AlB$_{3}$N$_{4}$ (Pm) (shear strain of +3.6% between the [100] and [010] directions) was studied in LDA, where its conduction-band effective mass equals 0.62 m0.

AgNaBeF4 (P63) was studied in MS2, where its conduction-band effective mass equals 0.62 m0.

Within r²SCAN, La$_{2}$BiAlO$_{6}$ (C2/m) is found to have a conduction-band effective mass of 1.10 m0.

Pb3HfTi2O9 (Cmmm) (at 8 GPa) was studied in r²SCAN (remark: doubtful), where its conduction-band effective mass equals 0.75 m0.

CaZn$_{3}$O$_{4}$ (I$\bar{4}$2m) (under uniaxial strain of -0.5% in the [100] direction) was studied in r²SCAN, where its conduction-band effective mass equals 0.28 m0.

WMoO6 (P21) (+1% uniaxial strain along [100]) was studied in GGA-PBEsol (remark: doubtful), where its conduction-band effective mass equals 0.44 m0.

GeSi$_{6}$ (R3m) (biaxially strained by -1% in the (0001) plane) was studied in GGA-PBEsol (remark: doubtful: a label or description may not fit the structure that was computed), where its conduction-band effective mass equals 0.26 m0.

Within LDA, MgSn$_{2}$ZnO$_{4}$ (P4/nmm) is found to have a conduction-band effective mass of 0.40 m0.

Ga5P2As2Sb (I-4m2) was studied in GGA-PBEsol, where its conduction-band effective mass equals 0.04 m0.

A sheet of Sn2SSe3 was studied in RPBE (remark: doubtful), where its conduction-band effective mass equals 0.33 m0.

Within vdW-DF-cx, BaSrTi2O6 (Pm) (+1.6% biaxial strain in the (100) plane, other dimensions held) is found to have a conduction-band effective mass of 0.70 m0.

Ag$_{3}$CuCl$_{2}$Br$_{2}$ (R$\bar{3}$m) was studied in LDA, where its conduction-band effective mass equals 0.21 m0.